Crystal  Symmetry  System  Theory  Remark  Result
wurtzite AlN  P63mc  Ga on Al's site next to interstitial H, charge 0, spin 1/2, about Cs symmetry  DD-PBE0 on HSE06 geometries  this charge is never the stable one  net unpaired spin on all aluminum atoms combined 0.07 electrons; net unpaired spin on all gallium atoms combined 0.00 electrons; net unpaired spin on all hydrogen atoms combined 0.54 electrons; net unpaired spin on all nitrogen atoms combined 0.39 electrons
α-Al₂O₃  R3̄c, rhombohedral  interstitial H atom complexed with Zr substituting for Al, charge -2, spin 1, about C3 symmetry  r²SCAN on HSE06 geometries  -  net unpaired spin on all aluminum atoms combined 0.12 electrons; net unpaired spin on all hydrogen atoms combined 0.13 electrons; net unpaired spin on all oxygen atoms combined 0.55 electrons; net unpaired spin on all zirconium atoms combined 1.20 electrons